{"compound": "orthorhombic Co₅RuAl₆", "space_group": "Cmmm", "method": "r²SCAN", "density of states within about 0.4 eV of the Fermi level [states/eV per atom]": 0.275, "shear modulus (Hill average) [GPa]": 142.0, "Young's modulus (Hill average) [GPa]": 345.0, "Poisson's ratio (Hill average)": 0.215, "longitudinal speed of sound in a polycrystal [km/s]": 7.678, "transverse speed of sound in a polycrystal [km/s]": 4.626}
{"compound": "tetragonal lithium", "space_group": "I4/mmm", "method": "PBEsol+SOC", "density of states within about 0.4 eV of the Fermi level [states/eV per atom]": 0.477}
{"compound": "orthorhombic La₂Y₂PtCu₃", "space_group": "Pmm2", "system": "Pmm2 configuration, 50% heteroatomic pairs", "method": "HSE06", "density of states within about 0.4 eV of the Fermi level [states/eV per atom]": 0.682}
{"compound": "hexagonal HfWN₂", "space_group": "P6̄", "system": "+0.8% equibiaxial strain in (101̄0)", "method": "HSE06", "density of states within about 0.4 eV of the Fermi level [states/eV per atom]": 0.112}
{"compound": "tetragonal ZrPt₅Co₂", "space_group": "I4/mmm", "system": "spins antiparallel between neighbouring (100) planes", "method": "HSE06", "density of states within about 0.4 eV of the Fermi level [states/eV per atom]": 0.274, "largest spin moment on one atom [μB]": 2.525, "energy relative to the ferromagnetic start [meV per Co atom]": -3.49}
{"compound": "Ir7Ni5", "space_group": "Pmm2", "system": "on the lattice of Co7Ni5", "method": "N12", "density of states within about 0.4 eV of the Fermi level [states/eV per atom]": 1.105}
{"compound": "monoclinic Ti₄MoWSe₂Te₁₀", "space_group": "Cm", "system": "-3% strain applied along the [010] axis", "method": "HSE06", "density of states within about 0.4 eV of the Fermi level [states/eV per atom]": 0.486}
{"compound": "monoclinic Pd₃Pt₃Ge₈", "space_group": "P2/m", "system": "P2/m configuration, 100% heteroatomic pairs", "method": "TM", "density of states within about 0.4 eV of the Fermi level [states/eV per atom]": 0.355}